DFT results

| Crystal | Space group | Theory | Result |
|---|---|---|---|
| Pb(BF4)2 | C2/m, #12 | r²SCAN shifted to the HSE06 gap | refractive index at 589 nm (perpendicular to the ab plane) 1.52; refractive index at 589 nm (along a) 1.53; refractive index at 589 nm (along b) 1.53 |
| NaAg2NiCl6 | P1, #1 | r²SCAN+U shifted to the HSE06 gap | refractive index at 589 nm (at 56° from c) 1.43; refractive index at 589 nm (at 35° from a) 1.91; refractive index at 589 nm (at 14° from b) 2.03 |
| C16H15NO2S | P-1, #2 | r²SCAN+rVV10 shifted to the HSE06 gap | refractive index at 589 nm (at 7° from a) 1.59; refractive index at 589 nm (at 28° from b) 1.96; refractive index at 589 nm (at 42° from c) 2.12 |
| RbThTe2Cl | P21/m, #11 | r²SCAN+rVV10 shifted to the HSE06 gap | refractive index at 589 nm (at 5° from a) 2.26; refractive index at 589 nm (nearly perpendicular to the ab plane) 2.52; refractive index at 589 nm (along b) 2.84 |